First-principles data

Calculations on Pb2BiInTeSe3 in Pmmm, no. 47 with r2SCAN+rVV10 yield a mass per unit volume of 7.82 g/cm^3, an E_hull (compound itself excluded from the hull) of 104 meV atom⁻¹, a cohesive energy per atom of 3.21 eV/atom and a N(E_F) of 0.25 per eV per atom.

Measurements on Mn0.5NbS2 (alloy, hexagonal) find a density of 4.71 g/cm³. Calculations on MnNb2S4 in P-3m1, no. 164 with r2SCAN+rVV10 yield a mass per unit volume of 5.07 g/cm^3, an E_hull (compound itself excluded from the hull) of 111 meV atom⁻¹, a cohesive energy per atom of 5.40 eV/atom and a N(E_F) of 0.12 per eV per atom.

Calculations on Be2Al2O5 in C2/c, no. 15 with r²SCAN yield a mass per unit volume of 3.52 g/cm^3, an E_hull (compound itself excluded from the hull) of 109 meV atom⁻¹ and a cohesive energy per atom of 6.28 eV/atom.

With r²SCAN, we obtain for Cu2TiO4 in I4/mmm, no. 139 a mass per unit volume of 5.34 g/cm^3, an E_hull (compound itself excluded from the hull) of 379 meV atom⁻¹, a cohesive energy per atom of 4.89 eV/atom and a N(E_F) of 0.14 per eV per atom.

Calculations on Ba3NiTe4 in P-6m2, no. 187 with r²SCAN yield a mass per unit volume of 4.39 g/cm^3, an E_hull (compound itself excluded from the hull) of 245 meV atom⁻¹ and a cohesive energy per atom of 3.88 eV/atom.

Measurements on NbP (β, I41md) find a density of 6.54 g/cm³ (X-ray). Calculations on NbP in P63/mmc with r2SCAN+rVV10 yield a mass per unit volume of 6.47 g/cm^3, a cohesive energy per atom of 6.23 eV/atom and a N(E_F) of 0.347 per eV per atom.

With r²SCAN, we obtain for FeCuGa in Cmcm, no. 63 a mass per unit volume of 8.26 g/cm^3, an E_hull (compound itself excluded from the hull) of 81 meV atom⁻¹, a cohesive energy per atom of 3.84 eV/atom and a N(E_F) of 0.43 per eV per atom.

Calculations on TaFeAl2 in P1, no. 1 with r²SCAN yield a mass per unit volume of 8.37 g/cm^3, an E_hull (compound itself excluded from the hull) of 44 meV atom⁻¹, a cohesive energy per atom of 5.25 eV/atom and a N(E_F) of 0.42 per eV per atom.

With r²SCAN, we obtain for NbInSn in Ama2, no. 40 a mass per unit volume of 7.83 g/cm^3, an E_hull (compound itself excluded from the hull) of 23 meV atom⁻¹, a cohesive energy per atom of 4.14 eV/atom and a N(E_F) of 0.12 per eV per atom.

Calculations on Mn3GeB in Pm-3m with r²SCAN yield a mass per unit volume of 5.97 g/cm^3, an E_hull (compound itself excluded from the hull) of 218 meV atom⁻¹, a cohesive energy per atom of 4.03 eV/atom and a N(E_F) of 0.47 per eV per atom.

With r2SCAN+U, we obtain for MnCrBO4 in Pnma, no. 62 a mass per unit volume of 4.44 g/cm^3.

Calculations on TiGeMoS4 in P3, no. 143 with r2SCAN+rVV10 yield a mass per unit volume of 4.37 g/cm^3, an E_hull (compound itself excluded from the hull) of 97 meV atom⁻¹, a cohesive energy per atom of 4.87 eV/atom and a N(E_F) of 0.24 per eV per atom.

With r2SCAN+U, we obtain for ZnSc2CrO6 in C2/c, no. 15 a mass per unit volume of 3.97 g/cm^3 and an E_hull (compound itself excluded from the hull) of 225 meV atom⁻¹.

Calculations on Ba3Zn3N4 in Pmmn with r²SCAN yield a mass per unit volume of 5.51 g/cm^3, an E_hull (compound itself excluded from the hull) of 78 meV atom⁻¹, a cohesive energy per atom of 3.43 eV/atom and a N(E_F) of 0.21 per eV per atom.

Calculations on Sn2Nb2O5 in P-1 with r2SCAN+rVV10 yield a mass per unit volume of 5.83 g/cm^3, an E_hull (compound itself excluded from the hull) of 68 meV atom⁻¹, a cohesive energy per atom of 6.07 eV/atom and a N(E_F) of 0.07 per eV per atom.

In experiments on NbO2 (tetragonal, I41/a), the density is 5.9 g/cm³ (theoretical density). With r2SCANh, we obtain for NbO2 (niobium dioxide) in C2/m, no. 12 a mass per unit volume of 4.63 g/cm^3 and an E_hull (compound itself excluded from the hull) of 122 meV atom⁻¹.

Calculations on Ba2Zn2SiN4 in C2/c, no. 15 with r²SCAN yield a mass per unit volume of 5.94 g/cm^3 and a cohesive energy per atom of 4.19 eV/atom.

With r2SCAN+rVV10, we obtain for Pt2SeO5 in P3m1, no. 156 a mass per unit volume of 8.26 g/cm^3, an E_hull (compound itself excluded from the hull) of 238 meV atom⁻¹, a cohesive energy per atom of 4.10 eV/atom and a N(E_F) of 0.18 per eV per atom.

Calculations on LiNi2O4 in Fd-3m with r²SCAN yield a mass per unit volume of 4.87 g/cm^3, an E_hull (compound itself excluded from the hull) of 20 meV atom⁻¹, a cohesive energy per atom of 4.50 eV/atom and a N(E_F) of 0.47 per eV per atom.

Calculations on BiTiO3 in Pnma, no. 62 with r2SCAN+U+rVV10 yield a mass per unit volume of 8.18 g/cm^3 and an E_hull (compound itself excluded from the hull) of 198 meV atom⁻¹.

With r2SCAN+rVV10, we obtain for YH2IO6 in P21/c, no. 14 a mass per unit volume of 4.58 g/cm^3, an E_hull (compound itself excluded from the hull) of 48 meV atom⁻¹ and a cohesive energy per atom of 4.22 eV/atom.

Calculations on V2Mn3 in C2/m, no. 12 with r²SCAN yield a mass per unit volume of 6.45 g/cm^3, an E_hull (compound itself excluded from the hull) of 41 meV atom⁻¹, a cohesive energy per atom of 3.95 eV/atom and a N(E_F) of 0.61 per eV per atom.

With r²SCAN, we obtain for Ni3AlO6 in P-3m1, no. 164 a mass per unit volume of 5.07 g/cm^3, a cohesive energy per atom of 5.04 eV/atom and a N(E_F) of 0.19 per eV per atom.

Calculations on KAl2TaO6 in C2/m (no spin) with r²SCAN yield a mass per unit volume of 4.66 g/cm^3 and a cohesive energy per atom of 6.36 eV/atom.

Calculations on RbBC8 in P-62m, no. 189 with r2SCAN+rVV10 yield a mass per unit volume of 2.31 g/cm^3, an E_hull (compound itself excluded from the hull) of 20 meV atom⁻¹ and a cohesive energy per atom of 6.97 eV/atom.

Calculations on Fe8Sn in R-3, no. 148 with r²SCAN yield a mass per unit volume of 8.26 g/cm^3, an E_hull (compound itself excluded from the hull) of 24 meV atom⁻¹, a cohesive energy per atom of 4.49 eV/atom and a N(E_F) of 0.51 per eV per atom.

With r²SCAN, we obtain for Zr4RhSi4 in C2/m, no. 12 a mass per unit volume of 6.25 g/cm^3, a cohesive energy per atom of 6.25 eV/atom and a N(E_F) of 0.309 per eV per atom.

With r²SCAN, we obtain for Tl4O(CO3) in P21/m, no. 11 a mass per unit volume of 7.99 g/cm^3, an E_hull (compound itself excluded from the hull) of 35 meV atom⁻¹ and a cohesive energy per atom of 4.04 eV/atom.

Calculations on YCu2Si in I4/mmm, no. 139 with r²SCAN yield a mass per unit volume of 5.84 g/cm^3, an E_hull (compound itself excluded from the hull) of 249 meV atom⁻¹, a cohesive energy per atom of 4.45 eV/atom and a N(E_F) of 0.54 per eV per atom.

Calculations on LiMo2O4 in Imma, no. 74 with r2SCAN+U yield a mass per unit volume of 5.26 g/cm^3 and an E_hull (compound itself excluded from the hull) of 33 meV atom⁻¹.

Calculations on La2Pd3Ge in R-3m with r²SCAN yield a mass per unit volume of 9.25 g/cm^3, an E_hull (compound itself excluded from the hull) of 134 meV atom⁻¹, a cohesive energy per atom of 4.81 eV/atom and a N(E_F) of 0.66 per eV per atom.

Calculations on hexagonal antiperovskite Ba3BiN with r2SCAN+rVV10 yield a mass per unit volume of 6.28 g/cm^3, an E_hull (compound itself excluded from the hull) of -144 meV atom⁻¹ and a cohesive energy per atom of 3.88 eV/atom.